Computed values

the Ti-Ta-Mn compound TiTaMn (I4mm, tetragonal) was studied in BEEF-vdW (remark: doubtful: it includes the strain energy of another functional's geometry), where its enthalpy of formation equals -0.18 eV per atom.
Within r²SCAN, substitutional As on the Sn site (As_Sn) (site 2 of 4) in Au-Ga-Sn compound Au5GaSn4 (P1, triclinic) (sublattice concentration 1/12) is found to have a mean density of states in a window of roughly ±0.4 eV centred on EF of 0.380 states/eV per atom.
hafnium nickel germanide (HfNi3Ge2) (P6_3/mmc, hexagonal) was studied in GGA-PBEsol, where its computed VBM–CBM gap equals 0.00 eV.
Within DFT-LDA, a neutral O interstitial defect (O_i) in Mo3WSe6Te2 (Imm2, orthorhombic) (supercell size: 24 atoms, reference: pure elements) (remark: doubtful: it includes the strain energy of another functional's geometry) is found to have a formation enthalpy of 0.33 eV.
the ordered In0.4Al0.6As(010) surface (Cm, monoclinic) (thickness t = 8.3 Å) was studied in HSE, where its electron affinity χ equals 3.85 eV.
The (010) surface of CdZn2Te3 (Imm2) (13.2 Å film) was studied in DFT-LDA (remark: doubtful: it includes the strain energy of another functional's geometry), where its specific surface energy equals 0.40 J/m2.
The (11-20) surface of Sc2SnN (P63/mmc) (8.2 Å film) was studied in MS0, where its work function Φ equals 3.19 eV.
Y2Rh3PdIn2 (P3m1) was studied in GGA-PBEsol, where its mean density of states in a window of roughly ±0.4 eV centred on EF equals 0.625 states/eV per atom.